At the PBE level, MgZn5O6 (space group Cm) (+2.4% uniaxial strain along [100]) shows a longest center-to-vertex distance in the Mg coordination polyhedron of 2.001 Å and an average transverse strain of -0.826 %. At the PBE level, MgO3Zn2 (space group Imm2, orthorhombic) (+2% equibiaxial strain in (001)) shows a longest center-to-vertex distance in the Mg coordination polyhedron of 1.995 Å and a strain component in the direction normal to (001) of -3.062 %. At the r2SCAN level, α-dimagnesium silicate (uniaxially strained by +1.5% along [100]) shows a longest center-to-vertex distance in the Mg coordination polyhedron of 2.206 Å and an average transverse strain of -0.303 %. According to r2SCAN, MgCdZnO3 (space group P21) (-3% biaxial strain in the (001) plane) has a longest center-to-vertex distance in the Mg coordination polyhedron of 1.974 Å and a strain component in the direction normal to (001) of 4.255 %.